Computed values

According to r2SCAN+U, Fe2LiNbO6 (Fdd2) has a computed smallest direct gap of 1.87 eV. At the DFT-r2SCAN level, CoCrDy2O6 (P21/c) (remark: 4f moments left out) shows a largest local moment of 2.32 Bohr magnetons, a magnetisation μ0M of 0.00 T and a ferromagnetic stabilization energy relative to the lowest competing magnetic order of -36.8 meV per magnetic atom.